Simulation summary

Within r2SCAN+rVV10, an F atom (bonded to Mo; F-Mo 1.85 Å; one of 3 alike) of intact adsorbed MoF6 on hydroxylated (001) face of monoclinic-phase HfO2 bearing 7.6 bridging OH groups per square nanometer (adsorbed at a surface density of 0.95 × 10¹⁴ per cm²) (remark: at best metastable, as a reacted form is lower) is found to have a Δz above the uppermost heavy atom of the adsorbate-free surface of 3.4 Å.